Task: estimate the LDA result for copper indium gallium oxide (Cu2InGaO4) (P-3m1, #164).
Answer: energy of formation -1.4 eV per atom

Q: What does r2SCAN give for Ge3Si (P-4m2) (+2% uniaxial strain along [001], other dimensions held) (remark: without LO-TO splitting)?
A: The top optical phonon is 397 cm⁻¹.